DFT (LDA) run on HfOTe (P3m1, #156) (remark: doubtful: it includes the strain energy of another functional's geometry) finished: E_form = -2.06 eV atom⁻¹